Simulation summary

Crystal, Symmetry, System, Functional, "avg. 1NN radial relaxation around the defect (+ outward, − inward) [Å]", Maximum change in position of a host atom [Å]
SnGeSi4, P3m1, "neutral Si vacancy (site 7 of 8), 36-atom cell", r2SCAN, -0.569, 2.093